Computed values

HSE06 gives wurtzite-structure AlN containing 8.33 at.% magnesium and 8.33 at.% germanium relative to total cations (zero pressure, one Al40Mg4Ge4N48 SQS) a static permittivity perpendicular to c (at fixed strain) of 7.95 and a static permittivity along c (at fixed strain) of 9.34.